## baddeleyite-type hafnium oxide, carbon interstitial, total magnetization (μB): 0 for q = +4, 1 for q = +3, metastable minimum for q = +4
DD-r²SCAN results
remark: one charge is never the lowest (negative U); the host also self-traps holes; such barriers missed their lab check, and real ones can be far lower
E_b,p (classical, CC diagram, q = +3 before capture): 0.05 eV
non-radiative hole-capture barrier by Marcus theory, starting from charge state +3: 0.04 eV

## 4H-SiC [P63mc], interstitial Rh, net spin 1 μB at charge +2 and 2 μB at charge +1
r2SCAN results
remark: the spin is unsure; the carrier changes its orbital on the way; from an extrapolated curve; such barriers missed their lab check, and real ones can be far lower
E_b,p (classical, CC diagram, q = +1 before capture): 0.08 eV

## alpha-quartz SiO2 [P3221], F on O's site, net spin 0 μB at charge +1 and 1 μB at charge 0
HSE06 results
remark: one charge is never the lowest (negative U); one vibration describes it poorly; such barriers missed their lab check, and real ones can be far lower
E_b,p (classical, CC diagram, q = 0 before capture): 1.48 eV

## beta-Ga2O3 [C2/m], N on O's site, on the O site with 4 Ga neighbours at a mean 2.01 Å, net spin 1 μB at charge 0 and 0 μB at charge -1, in a metastable form at charge 0
HISS results
remark: such barriers missed their lab check, and real ones can be far lower
classical electron trapping barrier from configuration-coordinate potential energy curves, defect charge 0 before capture: 0.24 eV
Marcus barrier for electron capture in charge state 0: 0.28 eV

## gallium nitride, tungsten interstitial, total magnetization (μB): 1 for q = +3, 2 for q = +2, metastable minimum for q = +3
DD-r²SCAN results
remark: the carrier changes its orbital on the way; such barriers missed their lab check, and real ones can be far lower
classical electron trapping barrier from configuration-coordinate potential energy curves, defect charge +3 before capture: 0.78 eV
Marcus barrier for electron capture in charge state +3: 0.89 eV
non-radiative hole-capture barrier by Marcus theory, starting from charge state +2: 0.26 eV

## beta-Si3N4 [P63/m], Se on N's site, on the N site with 3 Si neighbours at a mean 1.74 Å, net spin 0 μB at charge +1 and 1 μB at charge 0, in a metastable form at charge 0
HISS results
remark: one charge is never the lowest (negative U); such barriers missed their lab check, and real ones can be far lower
E_b,p (classical, CC diagram, q = 0 before capture): 1.85 eV

## monoclinic zirconia, hydrogen interstitial, total magnetization (μB): 1 for q = 0, 0 for q = -1, metastable minimum for q = 0
HISS results
remark: one charge is never the lowest (negative U); one vibration describes it poorly; such barriers missed their lab check, and real ones can be far lower
classical electron trapping barrier from configuration-coordinate potential energy curves, defect charge 0 before capture: 0.18 eV
Marcus barrier for electron capture in charge state 0: 0.14 eV

## silicon, scandium interstitial, total magnetic moment 2 μB for q = +1 and 3 μB for q = 0
HISS results
remark: the spin is unsure; from an extrapolated curve; such barriers missed their lab check, and real ones can be far lower
classical electron trapping barrier from configuration-coordinate potential energy curves, defect charge +1 before capture: 0.12 eV

## corundum (alumina), chromium at the aluminum position, total magnetic moment 1 μB for q = +2 and 2 μB for q = +1
HSE06 results
remark: such barriers missed their lab check, and real ones can be far lower
E_b,p (classical, CC diagram, q = +1 before capture): 0.19 eV
non-radiative hole-capture barrier by Marcus theory, starting from charge state +1: 0.19 eV

## ordered Hf0.5Zr0.5O2 [Pc], tungsten at the hafnium position, total magnetic moment 1 μB for q = -5 and 0 μB for q = -6
HISS results
remark: one charge is never the lowest (negative U); the same atoms are lower as another defect; a lower electronic state was found; an unsure charge correction; such barriers missed their lab check, and real ones can be far lower
classical electron trapping barrier from configuration-coordinate potential energy curves, defect charge -5 before capture: 0.31 eV
Marcus barrier for electron capture in charge state -5: 0.23 eV

## sinoite (disilicon dinitride oxide), hydrogen interstitial, total magnetic moment 1 μB for q = 0 and 0 μB for q = -1
r2SCAN results
remark: one charge is never the lowest (negative U); one vibration describes it poorly; from an extrapolated curve; such barriers missed their lab check, and real ones can be far lower
E_b,p (classical, CC diagram, q = -1 before capture): 0.18 eV

## bixbyite In2O3 [Ia-3], Bi on In's site, on the In site with 6 O neighbours at a mean 2.19 Å, net spin 0 μB at charge +2 and 1 μB at charge +1, in a metastable form at charge +2
HISS results
remark: from an extrapolated curve; such barriers missed their lab check, and real ones can be far lower
classical electron trapping barrier from configuration-coordinate potential energy curves, defect charge +2 before capture: 0.01 eV
Marcus barrier for electron capture in charge state +2: 0.00 eV

## aluminum nitride, germanium at the nitrogen position, total magnetic moment 1 μB for q = +4 and 2 μB for q = +3
r2SCAN results
remark: one charge is never the lowest (negative U); an unsure charge correction; such barriers missed their lab check, and real ones can be far lower
E_b,p (classical, CC diagram, q = +3 before capture): 0.24 eV

## germanium, substitutional platinum dopant, total magnetic moment 1 μB for q = -1 and 0 μB for q = -2
HISS results
remark: the spin is unsure; the carrier changes its orbital on the way; from an extrapolated curve; such barriers missed their lab check, and real ones can be far lower
E_b,p (classical, CC diagram, q = -2 before capture): 0.65 eV